Computed values

According to r²SCAN, Sc2FeSiGe (C2/m) has a B0 of 122 GPa.
According to optPBE-vdW, a neutral Se antisite on the S site (SeS) (site 1 of 9) in a sheet of Mo3 S9 Se1 W2 (30-atom cell, from the pure elements) (remark: doubtful: it includes the strain energy of another functional's geometry) has an E_f of 0.62 eV.